[r2SCAN with semicore states] amorphous oxide of Ga and Zn in the atomic ratio 2:1, O atom (bonded to 1 Ga and 2 Zn at 1.80 to 1.92 Å), quenched sample no. 6, free of defects (remark: such values missed their lab check; a learned potential made the glass): C_Q (e²qQ/h) of ¹⁷O = 5.72 MHz
[LAK on r2SCAN geometries] amorphous InGaZnO_x (In/Ga/Zn molar ratio 2/3/1), O atom (bonded to 3 Ga; to 3 Ga and 1 Zn without the defect; 3.69 Å from the defect) at interstitial H (charge -1; as H on metal; nearest metals Ga at 1.9 Å, In at 1.9 Å, Ga at 3.0 Å, Ga at 3.2 Å and Ga at 3.3 Å) (remark: such values missed their lab check; a learned potential made the glass; usually not the lowest form at this charge): C_Q (e²qQ/h) of ¹⁷O = 4.27 MHz
[HSE06 on r2SCAN geometries] a-InGaZnO4, O atom (bonded to 2 In, 1 Ga and 1 Zn; 2.53 Å from the defect) at an O vacancy holding one H (charge -1; as H on metal; the missing O was bonded to 2 In and 1 Zn; nearest metals In at 1.8 Å, In at 1.9 Å, Zn at 2.2 Å, Ga at 2.8 Å and Ga at 3.0 Å) (remark: such values missed their lab check; a learned potential made the glass; the structure isn't a minimum in HSE06; it may ionize in a larger cell; metals trap two of the electrons, and in HSE06 such forms are almost never as stable as charge +1): C_Q (e²qQ/h) of ¹⁷O = 2.97 MHz
[r2SCAN with semicore states] a-Ga2O3, O atom (bonded to 4 Ga at 1.88 to 2.25 Å), quenched sample no. 6, free of defects (remark: such values missed their lab check; a learned potential made the glass): C_Q (e²qQ/h) of ¹⁷O = 3.46 MHz
[LAK on r2SCAN geometries] amorphous In-Ga-Zn oxide (In:Ga:Zn = 5:1:6), O atom (bonded to 1 In, 1 Ga and 1 Zn at 1.84 to 2.15 Å), defect-free, quenched sample 6 (remark: such values missed their lab check; a learned potential made the glass): C_Q (e²qQ/h) of ¹⁷O = 2.84 MHz
[DFT (r2SCAN)] amorphous In-Ga-Zn oxide (In:Ga:Zn = 1:3:6), O atom (bonded to 1 In, 1 Ga and 1 Zn; 3.00 Å from the defect) at an O vacancy holding one H (charge +1; as H on metal; the missing O was bonded to 1 Ga and 3 Zn; nearest metals Zn at 1.8 Å, Zn at 1.8 Å, Zn at 2.7 Å, Zn at 2.9 Å and Ga at 2.9 Å) (remark: such values missed their lab check; a learned potential made the glass; includes a lasting rearrangement of the glass): C_Q (e²qQ/h) of ¹⁷O = 4.37 MHz, EFG tensor asymmetry = 0.66
[LAK on r2SCAN geometries] amorphous InGaZnO_x (In/Ga/Zn molar ratio 10/1/1), O atom (bonded to 4 In at 2.07 to 2.30 Å), quenched sample no. 5, free of defects (remark: such values missed their lab check; a learned potential made the glass): C_Q (e²qQ/h) of ¹⁷O = -2.50 MHz
[r2SCAN with semicore states] amorphous oxide of Ga and Zn in the atomic ratio 5:1, O atom (bonded to 3 Ga at 1.82 to 2.01 Å), quenched sample no. 7, free of defects (remark: such values missed their lab check; a learned potential made the glass): C_Q (e²qQ/h) of ¹⁷O = 5.12 MHz
[LAK on r2SCAN geometries] amorphous In-Ga-Zn oxide (In:Ga:Zn = 1:4:1), O atom (bonded to 2 Ga and 1 Zn at 1.83 to 1.96 Å), defect-free, quenched sample 3 (remark: such values missed their lab check; a learned potential made the glass): C_Q (e²qQ/h) of ¹⁷O = 5.11 MHz
[HSE06 on r2SCAN geometries] amorphous InGaZnO_x (In/Ga/Zn molar ratio 4/2/3), O atom (bonded to 2 In and 1 Zn; 3.48 Å from the defect) at an O vacancy (charge +2; the missing O was bonded to 2 In, 1 Ga and 1 Zn; nearest metals In at 2.1 Å, Zn at 2.3 Å, Ga at 2.5 Å, In at 2.7 Å and In at 3.4 Å) (remark: such values missed their lab check; a learned potential made the glass): C_Q (e²qQ/h) of ¹⁷O = 5.13 MHz
[LAK on r2SCAN geometries] amorphous In-Ga-Zn oxide (In:Ga:Zn = 2:1:3), O atom (bonded to 2 Ga and 1 Zn at 1.83 to 1.89 Å), defect-free, quenched sample 6 (remark: such values missed their lab check; a learned potential made the glass): C_Q (e²qQ/h) of ¹⁷O = 4.82 MHz
[LAK on r2SCAN geometries] amorphous In-Ga-Zn oxide (In:Ga:Zn = 2:1:2), O atom (bonded to 2 In and 1 Zn; to 3 In and 1 Zn without the defect; 3.35 Å from the defect) at an O vacancy (charge 0; the missing O was bonded to 2 In, 1 Ga and 1 Zn; nearest metals Zn at 1.5 Å, Ga at 1.6 Å, In at 2.7 Å, In at 2.7 Å and Zn at 3.2 Å) (remark: such values missed their lab check; a learned potential made the glass): C_Q (e²qQ/h) of ¹⁷O = 4.61 MHz
[LAK on r2SCAN geometries] amorphous InGaZnO_x (In/Ga/Zn molar ratio 3/2/1), O atom (bonded to 1 In and 2 Ga at 1.84 to 2.06 Å), quenched sample no. 6, free of defects (remark: such values missed their lab check; a learned potential made the glass): C_Q (e²qQ/h) of ¹⁷O = 5.17 MHz
[r2SCAN with semicore states] amorphous InGaZnO_x (In/Ga/Zn molar ratio 3/1/1), O atom (bonded to 2 In and 1 Zn at 1.93 to 2.09 Å), quenched sample no. 8, free of defects (remark: such values missed their lab check; a learned potential made the glass): C_Q (e²qQ/h) of ¹⁷O = 3.90 MHz
[DFT (r2SCAN)] amorphous In-Ga-Zn oxide (In:Ga:Zn = 1:2:1), O atom (bonded to 2 Ga and 1 Zn; to 1 In, 2 Ga and 1 Zn without the defect; 2.68 Å from the defect) at an O vacancy (charge +2; the missing O was bonded to 1 In and 2 Ga; nearest metals Ga at 2.1 Å, Ga at 2.3 Å, In at 3.2 Å, In at 3.4 Å and Ga at 3.5 Å) (remark: such values missed their lab check; a learned potential made the glass; the structure isn't a minimum in HSE06; includes a lasting rearrangement of the glass): C_Q (e²qQ/h) of ¹⁷O = 5.44 MHz, EFG tensor asymmetry = 0.75
[HSE06 on r2SCAN geometries] amorphous oxide of In and Ga in the atomic ratio 1:2, O atom (bonded to 3 In and 1 Ga; 3.94 Å from the defect) at interstitial H (charge +1; as a hydroxyl; nearest metals Ga at 2.3 Å, In at 2.7 Å, Ga at 3.1 Å, In at 3.3 Å and Ga at 3.3 Å) (remark: such values missed their lab check; a learned potential made the glass): C_Q (e²qQ/h) of ¹⁷O = 3.70 MHz